Simulation summary

Al$_2$CoIr$_2$FeTa$_2$ [No. 115] was studied in PBEsol, where its net moment equals 0.37 μB/atom.